Calculated properties

formula	system	method	remark	Hf 4f7/2 core-level shift with respect to the substrate line [eV]
a-HfO2 (6.7 OH/nm²)	surface Hf atom (bonded to 6 O, and to O of the adsorbate; 3.3 Å below the adsorbate-free surface's top heavy atom) beside intact adsorbed Si(OEt)4, coverage 0.84 × 10¹⁴ cm⁻²	PBEsol ΔSCF on r2SCAN+rVV10 geometries	its lab check passed, but had no case like this; one small patch, and a learned potential made the glass; a bond of the surface opens; less sure for a transition metal in a compound	0.43